DFT results

We ran r²SCAN+rVV10 on the orthorhombic CrB(010)/rhombohedral Bi2Te3(0001) interface (remark: this method failed a lab check: work of separation) and found that its work of separation is 2.08 J/m².
We ran r²SCAN+rVV10 on the hexagonal BN(0001)/cubic CeO2(111) interface and found that its work of separation is 0.377 J/m², its shortest distance across is 1.55 Å and its interface dipole is 0.739 eV.
When monolayer ZrNBr stacked on monolayer PbI2 is calculated with r²SCAN+rVV10 with HSE06 band edges (remark: this method failed a lab check: barrier for holes), the hole barrier from the lower sheet into the upper is 0.216 eV.
We ran r²SCAN+rVV10 on the tetragonal Mo3B2(201)/cubic GeTe(110) interface (remark: this method failed a lab check: work of separation) and found that its work of separation is 2.29 J/m².
When Fd-3m TiW(100) [bcc (100)] on Fm-3m LaTe(100) is calculated with r²SCAN+rVV10, the work of separation is 1.96 J/m², the shortest distance across is 2.92 Å and the contact potential is 0.887 eV.
When hexagonal ZrPtGa (10-12) (space group P-62c) is calculated with DFT (r2SCAN), the surface energy is 1.76 J/m2.
When the cubic MgAu(110)/cubic LaZn(110) interface is calculated with r²SCAN+rVV10, the work of separation is 1.83 J/m², the shortest distance across is 2.72 Å and the contact potential is 1.06 eV.
When a hexagonal ZnO(0001)A/trigonal AgScSe2(10-10) stack is calculated with r²SCAN+rVV10 with HSE06 band edges, the valence offset (film less substrate) is -1.91 eV and the conduction offset (film less substrate) is -0.737 eV.